Computed values

At the HSE06 ΔSCF on r2SCAN+rVV10 geometries level, a C atom (in CH5GaN; bonded to 3 H and Ga) of the adsorbed product of the step O-GaMe2* + NH3 → O-GaMe(NH2)* + CH4 (earlier: GaMe3 binds at O-H and loses Me as CH4) on SiO<sub>2</sub>(101) (α-cristobalite, single SiOH: 4.9 nm⁻²) (θ = 0.61 nm⁻²) (remark: not checked against measurements; the product may have lower forms) shows a ΔE<sub>B</sub>(C 1s) relative to gas-phase TMGa (C bound to 3 H and Ga) of 0.42 eV.